{"formula": "westerveldite (FeAs)", "xc": "r2SCAN with spin-orbit coupling in second variation", "r2SCAN orbital moment on the atom with the largest magnetic moment [Bohr magnetons]": 0.047}
{"formula": "full-Heusler MnCo₂Sb", "xc": "r2SCAN with spin-orbit coupling in second variation", "r2SCAN orbital moment on the atom with the largest magnetic moment [Bohr magnetons]": 0.015}
{"formula": "MnCd₂I₆", "sg": "P3̄1m", "xc": "r2SCAN with spin-orbit coupling in second variation", "r2SCAN orbital moment on the atom with the largest magnetic moment [Bohr magnetons]": 0.018}
{"formula": "MnBiSr₃F₅", "sg": "P4/nmm", "xc": "r2SCAN with spin-orbit coupling in second variation", "r2SCAN orbital moment on the atom with the largest magnetic moment [Bohr magnetons]": 0.075}